Within r²SCAN, O_F in barium hexafluoroplumbate (R-3m) (dopant: O, 8.33%) is found to have a theoretical gap between filled and empty levels of 2.285 eV.
In7GaP4As4 (R3m) was studied in r²SCAN, where its lattice constant a equals 4.209 Å and its lattice constant c equals 82.58 Å.
Sn_Ag^0 (site 1 of 2) in Ag6InSn (P-6m2) (24-atom supercell, elemental reference states) was studied in r2SCAN+D3(BJ)-ATM+SOC (remark: doubtful), where its formation energy equals 0.75 eV.
Within DSH, Sr2OBr2 (Ibam) is found to have a theoretical widest gap near the Fermi level of 6.461 eV and a theoretical gap between filled and empty levels of 6.461 eV.
ZrRh3Zn2 (P-3m1) was studied in HISS, where its density of states within about 0.4 eV of the Fermi level equals 0.269 states/eV per atom.
YNi4Sn6 (I-42m) was studied in optPBE-vdW, where its density of states within about 0.4 eV of the Fermi level equals 0.562 states/eV per atom.
Within MACE-MPA-0 (machine-learned potential), Tl_Al (7-fold site) in SrZn2Al5 (Immm) (substituted fraction x = 1/20) is found to have a substitution energy of 0.59 eV.
Within r2SCAN+rVV10, BaPdO3 (C2/m) (remark: doubtful) is found to have a hole mass (harmonic mean over directions) of 2.409 m_e.
Within r2SCAN+SOC, Ag_Ti (14-fold site) in titanium (P6/mmm) (substituted fraction x = 1/36) (remark: doubtful: it includes the strain energy of another functional's geometry) is found to have a substitution energy of 0.79 eV.
Within optB88-vdW, the monoclinic zinc diarsenide (001) surface (7.8 Å thick layer) is found to have an ionization potential of 4.81 eV.
Within r²SCAN, the (110) surface of HfTi3Si4 (Pmc21) (8.3 Å film) is found to have a surface energy of 2.32 J/m2.
Zn6TeS5 (P31m) was studied in HSE06, where its energy of mixing from ZnTe and ZnS in the P63mc structure equals 26.64 meV/atom.